First-principles data

When P21/c Hf$_{0.5}$Zr$_{0.5}$O$_2$ co-doped with 3.12% Ga on the cation sublattice and 1.56% F on the anion sublattice (no applied stress, one SQS realization with cell contents Zr$_{16}$Hf$_{15}$GaO$_{63}$F) is calculated with PBEsol, the average low-frequency dielectric constant at constant strain is 19.2, the smallest eigenvalue of the static ε$_r$ tensor at zero strain change is 15.8, the second-largest principal static permittivity at constant strain is 20.1 and the largest principal static ε$_r$ at constant strain is 21.7. When monoclinic (P21/c) Hf0.5Zr0.5O2 with Mg on 3.12% of the cation sites and Ta on 6.25% of the cation sites (stress-free, one quasi-random Zr15Hf14Ta2MgO64 cell) is calculated with r2SCAN, the average low-frequency dielectric constant at constant strain is 19.3, the smallest eigenvalue of the static ε$_r$ tensor at zero strain change is 15.8, the second-largest principal static permittivity at constant strain is 20.1 and the largest principal static ε$_r$ at constant strain is 22.0. We ran PBEsol on holmium-doped HfO$_2$ in the polar Pca2_1 phase, Ho on 6.25% of cation sites with compensating V_O on 1.56% of O sites (no applied stress, one SQS realization with cell contents Hf$_{30}$Ho$_2$O$_{63}$) and found that its average low-frequency dielectric constant at constant strain is 22.3, its long-axis (a) static dielectric constant, strain-clamped is 19.8, its κ along b (static, fixed strain) is 24.1 and its static dielectric constant along the polar c axis at fixed strain is 23.0. When tetragonal (P42/nmc) ZrO2 with Zn on 6.25% of the cation sites and Mo on 6.25% of the cation sites (stress-free, one quasi-random Zr28Zn2Mo2O64 cell) is calculated with LDA (remark: the same calculation in r2SCAN+rVV10 missed its lab check; the tetragonal cell is distorted, and is tetragonal only on average; the cell is held, and may deform if free), the average low-frequency dielectric constant at constant strain is 38.8, the smallest eigenvalue of the static ε$_r$ tensor at zero strain change is 22.4, the second-largest principal static permittivity at constant strain is 39.8 and the largest principal static ε$_r$ at constant strain is 54.3.